First-principles data

[r2SCAN+rVV10] t-ZrO2 (001) slab in vacuum (P42/nmc, 7 cation layers), Miller indices referred to a 3.6 × 3.6 × 5.2 Å cell, clean surface (remark: not checked against measurements): longitudinal surface stress along the 5.08 Å edge of the surface cell (negative if compressive) = 1.95 N/m, τ_⊥ (surface stress normal to the 5.08 Å cell edge, tension positive) = 1.92 N/m, absolute in-plane shear surface stress parallel to the 5.08 Å cell edge = 0.03 N/m